Calculations on CaPdAuAg (space group I-4m2) with PBEsol yield an elastic-constant Debye temperature TD of 243.9 K.

With PBEsol, we obtain for LaCoPb2Si (space group Fmm2) an elastic-constant Debye temperature TD of 241.5 K.

With r2SCAN, we obtain for CaSrBa2Te4 (space group P2/m) an elastic-constant Debye temperature TD of 199.7 K.

With PBEsol, we obtain for NiAgBi2 (space group P-3m1) an elastic-constant Debye temperature TD of 189.8 K.

With PET-OMAD-S (machine-learned potential), we obtain for InGa3PSb3 (space group P1) an elastic-constant Debye temperature TD of 234.0 K.

With PET-MAD-S 1.6 (machine-learned potential), we obtain for ordered Zr0.125Ti0.875Se (space group Cm) an elastic-constant Debye temperature TD of 399.9 K.

Calculations on Al2MgBaSi (space group Imm2) with PBEsol yield an elastic-constant Debye temperature TD of 379.9 K.

With r2SCAN, we obtain for Zn4Pd3AgBa2 (space group C222) an elastic-constant Debye temperature TD of 163.3 K.